Computed values

According to r2SCAN, Cu5Zn7 [C2/m] has a resistivity times mean free path along worst axis of 9.79 ×10⁻¹⁶ Ω m².
At the HSE06 level, Cs2NbTe3 [Cmcm] shows a calculated least direct gap of 1.55 eV.